Formula  Symmetry  Theory  Remark  Energy of mixing from ScTiPd6 and ScTiNi6 in the P4/mmm structure [meV/atom]
Sc2Ti2Ni7Pd5  I-42m, tetragonal  DFT-LDA  doubtful: it includes the strain energy of another functional's geometry  54.19